Calculated properties

PBEsol on HSE06 geometries gives the Sn_Si-Cᵢ associate in diamond cubic Si (Fd3̄m, No. 227) (charge +1, spin 1/2, about Cs symmetry, nucleus: Si with 4 Si at 2.33 to 2.36 Å, 3.39 Å from the atom with the most spin, mean of 2 alike) (remark: sensitive to the k-mesh) a net unpaired spin inside the atomic Voronoi polyhedron of 0.025 electrons.